Calculated properties

At the r2SCAN level, Cu-site Ag in cubic Rb2NaCuF6 in Fm-3m, #225 (site fraction 1/4) shows a lattice constant a of 8.418 Å, a mean distance from the doped site to its 6 nearest neighbours of 2.058 Å and a change in volume per atom of 2.640 %.
According to PET-MAD-S 1.6+D3(BJ) (machine-learned potential), trigonal Cs3ClBr2 in P-3m1, #164 has a lowest optical phonon at the zone centre (negative if imaginary) of 41.32 cm⁻¹.
According to WC, Pt-site Pd in cubic LiLaPtSn in F-43m, #216 (site fraction 1/8) (remark: doubtful: it includes the strain energy of another functional's geometry) has a substitution energy of 0.3 eV.
At the AM05 level, a (100)-oriented surface of monoclinic Pd5Au in C2/m, #12 (6.8 Å thick film) (remark: doubtful: it includes the strain energy of another functional's geometry) shows a surface energy of 1.7 J/m2.
At the r2SCAN level, Hf substituting for Nb in TaNbMoP3 in Amm2 (1 in 5) shows a density of states within about 0.4 eV of the Fermi level of 0.265 states/eV per atom.
According to r2SCAN+rVV10+SOC, Al-site Cd in β1-Cu3Al in Fm-3m, #225 (x_Cd = 25%) (remark: doubtful: the k-mesh, or the interpolation on it, may be too coarse) has a density of states within about 0.4 eV of the Fermi level of 0.288 states/eV per atom.
According to PBEsol, rhombohedral Sc4Zn3Al in R-3m, #166 has a density of states within about 0.2 eV of the Fermi level of 0.795 states/eV per atom, a shear modulus (Hill average) of 49.12 GPa, a Young's modulus (Hill average) of 123.1 GPa, an elastic constant C11 of 169.1 GPa, an elastic constant C12 of 50.02 GPa and an elastic constant C13 of 29.40 GPa.
At the PBEsol level, Cu-site Hg (site 2 of 3) in triclinic Ag3Cu3P2S8 in P1, #1 (site fraction 1/6) shows a substitution energy of 1.6 eV.